Computed values

1. Co$_7$NiGe$_4$ (space group C2/m, #12): optB88-vdW computed E$_g$ 0.00 eV